First-principles data

1. the transition state of the gas-phase abstraction Cu(P(CH3)3)(acac) + OH → Cu(CH3C(O)CHC(CH2)O)(P(CH3)3) + H2O, doublet path; acac: acetylacetonate: ωB97X-D3(BJ) distance between the C and H atoms of the bond being broken 1.23 Å, MBO(C–H) for the breaking bond 0.65, d(O–H) of the forming bond 1.29 Å, Mayer bond index for the forming O-H bond 0.40
2. reactant complex of the gas-phase abstraction Cu(iPr-amd) + NH2 → Cu(CH3CH(CH2)NC(CH3)NCH(CH3)CH3) + NH3, doublet; iPr-amd: N,N'-diisopropylacetamidinate: ωB97X-D3(BJ) length of the C–H bond that is cleaved in the reaction 1.10 Å, Mayer bond index of the C-H bond that the reaction cleaves 0.96, N-H bond distance (bond that forms during the reaction) 3.78 Å, Mayer bond order (MBO) of the N–H bond created during the reaction 0.00
3. the reactant complex of the gas-phase abstraction Ni(dmap)2 + CH3 → Ni(CH3N(CH3)CHCH(CH3)O)(dmap) + CH4, doublet; dmap: 1-dimethylamino-2-propoxide: ωB97X-D3(BJ) length of the C–H bond that is cleaved in the reaction 1.10 Å, Mayer bond index of the C-H bond that the reaction cleaves 0.90, C-H bond distance (bond that forms during the reaction) 3.24 Å, Mayer bond order (MBO) of the C–H bond created during the reaction 0.00
4. abstraction saddle point of the gas-phase reaction Nb(CH$_{3}$O)$_{5}$ + CH$_{3}$ → Nb(CH$_{3}$O)$_{4}$(HCHO) + CH$_{4}$, doublet path: ωB97X-D3(BJ) distance between the C and H atoms of the bond being broken 1.29 Å, MBO(C–H) for the breaking bond 0.59, d(C–H) of the forming bond 1.42 Å, Mayer bond index for the forming C-H bond 0.46
5. gas-phase abstraction from B(CH$_{3}$)$_{3}$ by CH$_{3}$ to form B(CH$_{2}$)(CH$_{3}$)$_{2}$ and CH$_{4}$: ωB97X-D3(BJ) C–H internuclear separation for the new bond in the second-listed product 1.10 Å, Mayer bond index for the C-H bond formed in the second product 1.00, Hirshfeld atomic charge of C in the second reaction product -0.17 e
6. gas-phase abstraction from Hf(CH$_{3}$O)$_{4}$ by atomic chlorine to form Hf(CH$_{3}$O)$_{3}$(HCHO) and HCl: ωB97X-D3(BJ) length of the reacting C–H bond in the first reactant 1.10 Å, C-H Mayer BO (reacting bond, reactant 1) 0.98, Hirshfeld partial charge on the Hf atom of the first reactant 0.88 e, partial charge on the reacting carbon atom of the first reactant (Hirshfeld) -0.03 e